Compound  System  Functional  Remark  Initial-state In 1s binding-energy shift (relative to its element's mean in the defect-free film) [eV]  Initial-state In 1s binding-energy shift (relative to the same atom without the defect) [eV]
low-density amorphous structure of InGaZnO4 at 5.24 grams per cubic centimetre  In atom (bonded to 5 O; 2.75 Å from the defect) at interstitial H (charge +1; as a hydroxyl; nearest metals Zn at 2.5 Å, Zn at 2.6 Å, Zn at 2.6 Å, In at 2.7 Å and In at 3.2 Å)  r²SCAN  not checked against measurements; a learned potential made the glass; includes a lasting rearrangement of the glass; without the cell's charged background, about 0.2 eV higher per unit of positive charge; with the core hole its sign may differ  0.10  0.25